formula & functional & K$_{0}$ [GPa] & measured \\
\hline
rock-salt RbI & DFT (PBEsol) & 11 & bulk modulus 10.6 GPa (300 K) \\